We ran r²SCAN on LaFeSi3 (#107) (-4.5% [110] uniaxial strain, lateral dimensions fixed) and found that its density of states within about 0.2 eV of the Fermi level is 0.425 states/eV per atom and its uniaxial stress, positive in tension is -11.16 GPa. We ran BEEF-vdW on Ni4CoCu3O8 (#166) (remark: doubtful) and found that its magnetic moment is 0.14 μB per atom. We ran r²SCAN on BST 50/50 (#8) and found that its formation energy is -3.47 eV per atom. When SnIn2Se2Te2 (#119) is calculated with HSE (remark: doubtful: it includes the strain energy of another functional's geometry), the formation energy is -0.30 eV per atom. We ran LDA on ruthenium tetraoxide (#15) (ε_biax = +2% in the (001) plane) and found that its calculated smallest direct gap is 2.408 eV. We ran TM on Mn5Au7 (#12) and found that its density of states within about 0.4 eV of the Fermi level is 0.528 states/eV per atom, its spin polarisation near the Fermi level is -42.29 % and its largest spin moment on one atom is 3.999 μB. When CsSnH (#11) is calculated with PET-OMat-S (machine-learned potential) (remark: without LO-TO splitting), the highest zone-center phonon is 1431 cm⁻¹. When rhombohedral Ba2BiTaO6 is calculated with GLLB-SC (remark: doubtful), the hole mass (harmonic mean over directions) is 0.468 m_e. We ran GGA-PBEsol on ScGa2InN4 (#25) (remark: doubtful) and found that its hole mass (harmonic mean over directions) is 0.849 m_e. We ran r²SCAN on SrAuS2 (#12) and found that its electron effective mass is 0.25 electron masses. When W2CrTe4Se2 (#156) (↑↓↑↓ spin stacking of (0001) planes) is calculated with r2SCAN+rVV10, the volume is 24.8 Å³ per atom. When VFeCoGa (#216) (+1.6% uniaxial deformation along [001]) is calculated with LDA, the mean Fermi velocity is 1.447 10⁵ m/s, the energy relative to the unstrained cell is 0.549 meV/atom and the uniaxial stress, positive in tension is 0.507 GPa.